* orthorhombic PtF₄(010)/hexagonal ZnO(101̄0): r2SCAN+rVV10 work of interfacial separation 0.917 J/m², d_min (film–substrate) 1.98 Å, dipole-induced potential shift at the interface 4.10 eV
* orthorhombic As₂O₅(100)/tetragonal Ga₂AsP(001) [zincblende (100)]: r2SCAN+rVV10 work of interfacial separation 1.51 J/m², d_min (film–substrate) 1.86 Å, dipole-induced potential shift at the interface 1.12 eV
* cubic MgS(100)/orthorhombic YScO₃(100): r2SCAN+rVV10 work of interfacial separation 0.866 J/m², d_min (film–substrate) 1.99 Å, dipole-induced potential shift at the interface 0.462 eV
* cubic NdMg₂(111)/cubic HfMo₂(111): r2SCAN+rVV10 work of interfacial separation 3.36 J/m², d_min (film–substrate) 2.77 Å, ΔΦ (NdMg₂ relative to HfMo₂) -1.48 eV
* Fm-3m Au(100) on Fm-3m Ag(100), fit 3: r2SCAN+rVV10 work of interfacial separation 2.81 J/m², d_min (film–substrate) 2.89 Å, ΔΦ (Au relative to Ag) 0.822 eV
* tetragonal CoPt(100)/cubic Cu(100): r2SCAN+rVV10 work of interfacial separation 3.68 J/m², d_min (film–substrate) 2.36 Å, ΔΦ (CoPt relative to Cu) 0.112 eV
* tetragonal Cu₂CdGeTe₄(110)/SiC(110) [F4̄3m], lattice match 2: r2SCAN+rVV10 work of interfacial separation 0.867 J/m², d_min (film–substrate) 1.94 Å, dipole-induced potential shift at the interface -0.395 eV
* P-3m1 MgBe2N2(10-11) on Fd-3m Ge(100): r2SCAN+rVV10 work of interfacial separation 0.461 J/m², d_min (film–substrate) 2.78 Å, dipole-induced potential shift at the interface -0.720 eV
* orthorhombic K₂S₃(110)/TiO₂(100) [P4₂/mnm]: r2SCAN+rVV10 work of interfacial separation 0.455 J/m², d_min (film–substrate) 2.52 Å, dipole-induced potential shift at the interface -1.86 eV
* cubic Ca(100)/rhombohedral CaGa₂As₂(101̄4): r2SCAN+rVV10 (remark: this method failed a lab check: work of separation) work of interfacial separation 1.38 J/m²
* hexagonal Nb₂AlC(0001)/tetragonal AlInP₂(112) [zincblende (110)]: r2SCAN+rVV10 (remark: this method failed a lab check: work of separation) work of interfacial separation 3.13 J/m²
* P63/mmc WS2(0001) on P4/nmm LaOF(101): r2SCAN+rVV10 work of interfacial separation 0.350 J/m², d_min (film–substrate) 2.93 Å, dipole-induced potential shift at the interface 0.0498 eV